{"formula": "Rh(111) surface under thermal ALD of Rh with Rh(CH2CHCH2)3 and 1,3-cyclohexadiene supplied in turn", "case": "doses: 10 Pa for 2 s then 100 Pa for 10 s, with 5 s purges, chd: 1,3-cyclohexadiene", "xc": "a mean-field microkinetic model on optB88-vdW//rev-vdW-DF2 (worse than guessing on published processes)", "remark": "this model missed its lab check; the model has no sink for the precursor's carbon, so any that stays limits growth; self-limited growth, with solid C favoured", "net Rh deposition per ALD cycle at 100 °C [atoms/nm²]": 0.88}